Computed values

Within HSE06, a complex of one oxygen vacancy and one added nitrogen atom near the boundary between an amorphous Al2O3 film and bixbyite-phase In2O3(001) (site in bixbyite In2O3, depth 7.3 Å, origin at interface 1) (remark: one site in one model; includes a wider rearrangement of the stack; this method missed its lab check) is found to have a transition level above valence band of bixbyite In2O3 (+3/+2) of 1.07 eV.